Computed values

formula	system	theory	remark	result
CH₃* on acac-precovered Al₃Sc(111) (mixed Al–Sc termination, 2.5 acac ligands/nm²)	2.03 nm² cell, acac: acetylacetonate	rev-vdW-DF2	-	nearest surface Al distance from adsorbate C 2.10 angstrom; nearest surface Sc distance from adsorbate C 2.70 angstrom; r_max(C–H), adsorbate-internal bonds 1.11 angstrom
adsorbed CH₃C(CH₂)NCHCHNC(CH₃)CH₃ on Al-terminated NiAl(100)	-	rev-vdW-DF2	-	nearest surface Al distance from adsorbate C 2.02 angstrom; nearest surface Al distance from adsorbate N 1.95 angstrom; longest intra-adsorbate C-C bond length 1.53 angstrom; r_max(C–N), adsorbate-internal bonds 1.55 angstrom
CCC adsorbed on Al-terminated D023-ZrAl3(110)	-	rev-vdW-DF2	-	nearest surface Al distance from adsorbate C 1.99 angstrom; nearest surface Zr distance from adsorbate C 2.44 angstrom; longest intra-adsorbate C-C bond length 1.32 angstrom
CH3CH2CH2CH adsorbed on Al/Cu-terminated θ-CuAl2(101)	-	rev-vdW-DF2	-	nearest surface Al distance from adsorbate C 2.05 angstrom; nearest surface Cu distance from adsorbate C 2.08 angstrom; longest intra-adsorbate C-C bond length 1.54 angstrom
cyclo[CH₂CH₂CH₂CHCH₂CH₂CHCH] adsorbed on an Al/Cu-terminated η2-CuAl(001) slab (axes b < c < a)	-	rev-vdW-DF2	-	nearest surface Al distance from adsorbate C 2.04 angstrom; longest intra-adsorbate C-C bond length 1.55 angstrom
CH3NCH2 adsorbed on Al-terminated Al3Ta(110) precovered with 17.2 Al per nm²	1.4 nm² cell	rev-vdW-DF2	the surface itself rearranges	nearest surface Al distance from adsorbate C 2.01 angstrom; nearest surface Al distance from adsorbate N 1.95 angstrom; r_max(C–H), adsorbate-internal bonds 1.11 angstrom; r_max(C–N), adsorbate-internal bonds 1.49 angstrom
adsorbed C2 on Al/Ru-terminated RuAl(110)	-	rev-vdW-DF2	-	nearest surface Al distance from adsorbate C 1.97 angstrom; nearest surface Ru distance from adsorbate C 2.11 angstrom; intramolecular C–C bond length of the adsorbed species 1.34 angstrom
CH2C adsorbed on Al/Rh-terminated RhAl(110) precovered with 4.9 AlCl per nm²	1.01 nm² cell	rev-vdW-DF2	-	nearest surface Al distance from adsorbate C 1.94 angstrom; nearest surface Rh distance from adsorbate C 2.15 angstrom; intramolecular C–C bond length of the adsorbed species 1.39 angstrom; adsorbate C–H bond length 1.10 angstrom